DFT results

## ordered Si0.75Ge0.25O2 (space group P1, #1)
DFT (PBEsol) results
remark: doubtful
direction-averaged hole mass m_h (harmonic mean): 4.380 m_0

## rocksalt stannous selenide (space group Fm-3m, #225), (110) plane strained biaxially by -2.4%
rSCAN results
total energy per atom referenced to zero strain: 10.91 meV/atom
average of the two in-plane principal stresses (tension taken as positive): -2.756 GPa